First-principles data

Within a fit to the RPA's screening (on r2SCAN's bands), ordoñezite (zinc antimonate) is found to have an inverse screening length of 1.44 Å⁻¹. InSiO3 (P-31m) was studied in a fit to the RPA's screening (on r2SCAN's bands), where its inverse screening length equals 1.36 Å⁻¹. Mg2GeO4 (C2/m) was studied in a fit to the RPA's screening (on r2SCAN's bands), where its inverse screening length equals 1.40 Å⁻¹. Within a fit to the RPA's screening (on r2SCAN's bands), ordered In1.5Al0.5O3 (R-3) is found to have an inverse screening length of 1.42 Å⁻¹. Rb2Se5 (P212121) was studied in a fit to the RPA's screening (on r2SCAN's bands), where its inverse screening length equals 1.14 Å⁻¹. Lu2Pb2O7 (Fd-3m) was studied in a fit to the RPA's screening (on r2SCAN's bands), where its inverse screening length equals 1.39 Å⁻¹. ilmenite-type ZnSiO3 (R-3) was studied in a fit to the RPA's screening (on r2SCAN's bands), where its inverse screening length equals 1.54 Å⁻¹. Cd2GeTe4 (I-4) was studied in a fit to the RPA's screening (on r2SCAN's bands), where its inverse screening length equals 1.15 Å⁻¹. Hf2Tb2O5Se2 (I4/mmm) was studied in a fit to the RPA's screening (on r2SCAN's bands), where its inverse screening length equals 1.32 Å⁻¹. Within a fit to the RPA's screening (on r2SCAN's bands), HfMgN2 (I41/amd) is found to have an inverse screening length of 1.45 Å⁻¹. ScGaO3 (C2/m) was studied in a fit to the RPA's screening (on r2SCAN's bands), where its inverse screening length equals 1.44 Å⁻¹. SnZn2Se4 (I-42m) was studied in a fit to the RPA's screening (on r2SCAN's bands), where its inverse screening length equals 1.20 Å⁻¹.